r2SCAN+SOC predicts that a neutral Si vacancy (9-fold site) in Zr4NiSi4 (space group C2/m) (27-atom cell, from the pure elements) (remark: doubtful: it includes the strain energy of another functional's geometry) has an E_f of 3.10 eV. DFT-PBEsol gives Li on the Al site (Li_Al) in w-aluminum nitride (on 1 of 36 sublattice sites) a ΔE_sub of 5.90 eV. DFT-PBEsol gives Ga substituting for Si (site 7 of 8) in Si8Ge5Sn3 (space group Cm) (1 in 16) (remark: doubtful: it relaxed to a cell whose proportions differ from the given one's by over 8%) a near-Fermi-level density of states (DOS, window half-width ≈ 0.4 eV) of 0.100 states/eV per atom. HSE12 gives Y on the Ti site (Y_Ti) in Ti3Se4 (space group #176) (on 1 of 12 sublattice sites) a near-Fermi-level density of states (DOS, window half-width ≈ 0.4 eV) of 0.326 states/eV per atom. DFT-r2SCAN gives the silver orthosilicate (001) surface (space group #86) (d_slab = 9.3 Å) an E_surf of 0.75 J m-2. DFT-r2SCAN predicts that Rb2AuCuTe2 (space group #12) has a conduction-band effective mass of 0.34 mₑ. HSEsol gives the (010) surface of CuGa2AsSe2 (space group Cmc21) (3.4 Å film) a calculated E_gap of 2.47 eV. DFT-PBEsol predicts that the (001) surface of CsTl2NbTe4 (space group I-42m) (9.0 Å film) has an E_surf of 0.10 J m-2.